Compound  Symmetry  Method  Remark  Highest phonon frequency [cm-1]
Sb2O5  Cmmm  r²SCAN  has imaginary modes; may be too low, without LO-TO splitting  1001